At the DFT (PBE) level, yuanjiangite (SnAu) (-4.5% (11-20) biaxial strain) (remark: doubtful) shows an average Fermi velocity of 10.03 10⁵ m/s. At the r2SCAN meta-GGA level, TaSiCSn (Pmm2) (-1.5% uniaxial strain along [001]) (remark: doubtful) shows an average Fermi velocity of 3.064 10⁵ m/s.